Within PBEsol on HSE06 geometries, the Ga vacancy next to Sc replacing Ga in wurtzite GaN (space group P6_3mc) (charge -2, spin 1/2, about C1 symmetry, nucleus: Ga with 4 N at 1.92 to 1.95 Å, 1.93 Å from the atom with the most spin) is found to have a nuclear quadrupole coupling constant (NQCC) of gallium-69 of -13.5 MHz and a spin density integrated over the atom's Voronoi cell of 0.000 electrons.